crystal  space group  system  method  work function φ [eV]
AuRuTi₂ (110)  P4/mmm, tetragonal  thickness t = 6.4 Å  BEEF-vdW  4.4
Sn  -  (110) film, about 8 Å thick  rMS-RPBEl  4.0